* clean amorphous InGaZnO4, surface Zn atom (bonded to 3 O, and to O of the adsorbate; 1.8 Å below the adsorbate-free surface's top heavy atom) beside intact adsorbed dicobalt hexacarbonyl tert-butylacetylene, surface coverage 0.86 nm⁻²: PBEsol ΔSCF on r2SCAN+rVV10 geometries (remark: its lab check passed, but had no case like this; one small patch, and a learned potential made the glass; its calibration, in a metal, may not carry over) core-level Zn 2p3/2 binding energy (from the vacuum level of the adsorbate-free surface, calibrated to one measured line) 1027.58 eV